Calculated properties

Task: estimate the TM result for orthorhombic NbCr3 [Immm] (using the VCr3 cell parameters).
Answer: calculated band gap 0.00 eV

Task: estimate the hybrid DFT (HSE06) result for quartz (silica) [P3221].
Answer: calculated band gap 7.81 eV
In the lab, it shows a band gap of 9.0 eV (quartz, approximate).

Task: estimate the DFT (PBEsol) result for rhombohedral BaRu2Cd [R-3m].
Answer: calculated band gap 0.00 eV

Q: What does hybrid DFT (HSE06) give for triclinic Hf2NbV5S12 [P1] (+1.2% (001) biaxial strain)?
A: The calculated band gap is 1.36 eV.

Q: What does LAK give for In2AlAsSb2 [I-4m2] (+4.5% biaxial strain in the (001) plane)?
A: The calculated band gap is 0.32 eV.

Q: What does hybrid DFT (HSE06) give for ZrWSe4 [P2/m]?
A: The calculated band gap is 0.00 eV.

Q: What does hybrid DFT (HSE06) give for rhombohedral MgTiN2 [R-3m] (at p = 3 GPa)?
A: The calculated band gap is 1.29 eV.

Q: What does hybrid DFT (HSE06) give for KY2FeO6 [R-3]?
A: The calculated band gap is 2.71 eV.